Calculated properties

crystal; system; theory; remark; EEA from the bulk CB edge on the high-vacuum-level side of the film [eV]; electron affinity (EA) based on the bulk conduction band edge, on the side where the vacuum level is lower [eV]
m-Hf₀.₅Zr₀.₅O₂ (110) slab in vacuum (P21/c, 8 cation layers); Hf and Zr on alternating planes, each surface covered with 1 HF per 38 Å² cell; r2SCAN+rVV10; "not checked against measurements; sensitive to the arrangement of H; the k-mesh can miss a band edge"; 3.42; 3.33